DFT results

According to GGA-PBEsol, the (100) facet of Sc8C2N3 (C2/m, No. 12) has a surface energy γ of 1.09 J m⁻². At the r²SCAN level, the (001) facet of ThK4O4 (C2/m, No. 12) shows an ionization energy of 1.61 eV. According to r²SCAN, Pd3Ti2 (Cmcm, No. 63) has a density of 8.94 g/cc, an energy relative to competing phases of -1 meV atom⁻¹, a cohesive energy (E_coh) of 4.95 eV per atom and a total DOS at the Fermi energy of 0.67 per eV per atom. At the Boltzmann equation in r²SCAN level, BiLaSe (P4/nmm, No. 129) (remark: without scattering by electrons; metallic, and in good metals electrons carry most of the heat; the lattice part leaves out scattering by electrons, so may be too high) shows a r2SCAN Boltzmann-transport lattice thermal conductivity anisotropy (highest/lowest direction) at 300 K of 3.56, a minimum over directions of the lattice thermal conductivity κ_l at 300 K from r2SCAN Boltzmann transport of 1.73 W m⁻¹ K⁻¹, an average lattice thermal conductivity at 300 K from the Boltzmann transport equation with r2SCAN of 4.67 W m⁻¹ K⁻¹ and a mean phonon thermal conductivity κ_ph at 300 K and 20 nm grain size calculated with the r2SCAN functional of 2.42 W m⁻¹ K⁻¹. According to r²SCAN, Cu3SbTe4 (I-42m) has a bulk modulus of 54 GPa. At the HSEsol level, In4Se3 (Pnnm) shows a ΔE_f of -0.51 eV per atom. According to r²SCAN, CdY6Si2 (Immm, No. 71) has a shear modulus of elasticity of 41 GPa and a Young's modulus E of 101 GPa. According to AMSET without the carriers' screening of phonons (r²SCAN's bands fitted to HSE06's, with spin-orbit coupling), BeHg2Te3 (Cmc2_1, No. 36) has a μ_n at 600 K from AMSET of 275 cm²/Vs, an AMSET-predicted Seebeck coefficient α at 600 K for 10¹⁹ cm⁻³ electron doping of -122 μV K⁻¹, a second-best-axis μ_n at 600 K computed with AMSET of 270 cm²/Vs, an inverse electron lifetime due to polar phonons in the impurity-free crystal at 600 K of 55.3 per ps, a polar optical phonon (POP) fraction of intrinsic electron scattering at 600 K of 96 % and an n-type electrical conductivity from AMSET at a carrier density of 10¹⁹ cm⁻³ and T = 600 K of 272 S/cm. According to r²SCAN+U, Co3Na5F12 (P-1, No. 2) has a density of 3.62 g/cc and an energy relative to competing phases of 9 meV atom⁻¹. According to Boltzmann equation in r²SCAN, ScTe2 (C2/m, No. 12) (remark: without scattering by electrons) has a κ_L,max/κ_L,min (r2SCAN, 300 K) of 2.84, a r2SCAN phonon thermal conductivity κ_ph in the direction of poorest heat conduction at 300 K of 2.06 W m⁻¹ K⁻¹ and an average lattice thermal conductivity at 300 K from the Boltzmann transport equation with r2SCAN of 4.30 W m⁻¹ K⁻¹. At the HSEsol level, CuPt-ordered InGaP2 (R3m) shows a ΔE_f of -0.38 eV per atom. According to r²SCAN+rVV10, the (20-1) facet of monoclinic GaTe has a surface energy γ of 0.13 J m⁻². According to Boltzmann equation in the hybrid HSE06, Sn2MgO5 (Cmcm, No. 63) has an off-diagonal fraction κ_OD/κ_L at 300 K from phonon Boltzmann transport at the HSE06 level of 3.00 %, a κ_L anisotropy (max/min) at 300 K from the HSE06 phonon BTE of 1.26, a lowest principal lattice thermal conductivity κ_lat at T = 300 K with the HSE06 hybrid functional of 9.70 W m⁻¹ K⁻¹, an average phonon linewidth as a percentage of frequency at 300 K from a BTE calculation at the HSE06 level of 2.40 % and a mean phonon thermal conductivity at 300 K from Boltzmann transport with the HSE06 hybrid functional of 11.01 W m⁻¹ K⁻¹. According to HSE, HfCa6O8 (Fm-3m, No. 225) has an atomic volume of 14.5 Å^3/atom. At the r²SCAN with the gap of HSE06, with independent particles level, Cu2TlO2 (Imma, No. 74) shows a thin-film extinction coefficient (k) at λ = 365 nm of 0.75 and a film refractive index at 365 nm of 3.42. According to optB86b-vdW, 1T-MoS2 has a net magnetic moment μ of 0.00 μB/atom. According to GGA-PBEsol, InZr2Sc (I4/mmm, No. 139) has a net magnetic moment μ of 0.00 μB/atom. At the r²SCAN+rVV10 level, zincblende CaTe shows a net magnetic moment μ of 0.00 μB/atom. At the r²SCAN level, Mg3NaRbO4 (Cm, No. 8) shows a density of 3.27 g/cc, an energy relative to competing phases of 61 meV atom⁻¹ and a cohesive energy (E_coh) of 4.37 eV per atom. At the r²SCAN, quasi-harmonic to first order level, ZrGeSi (Cmcm, No. 63) shows a mean linear thermal expansion coefficient at 300 K from r2SCAN of 9.5 ×10⁻⁶ K⁻¹, an average linear thermal expansion coefficient from 300 to 1000 K calculated with r2SCAN of 10.14 ×10⁻⁶ K⁻¹, an average Grüneisen parameter at 300 K (r2SCAN) of 1.58 and a (∂P/∂T)_V at 300 K (r2SCAN) of 3.40 MPa/K. At the r²SCAN+rVV10 level, Sc2CaTe4 (P2/m, No. 10) shows a ΔE_f of -1.56 eV per atom. At the r²SCAN+DMFT at 600 K with no U on the anions, paramagnetic, from the conductivity under 0.5 eV level, anti-rutile Ti2N shows a DMFT plasma frequency from the optical conductivity below 0.5 eV of 3.98 eV. At the r²SCAN+U level, Ruddlesden-Popper Fe2Sr3O6 shows an atomic volume of 13.8 Å^3/atom. According to r²SCAN, Ba4Ti3O10 (Fmm2) has an ε(0) of 35.2.